DFT results

[r2SCAN] Y5Al3C4 (P4/mbm), face: (0 0 1), rich: C: surface energy of the most stable (001) termination in the C-rich limit = 1.42 J m-2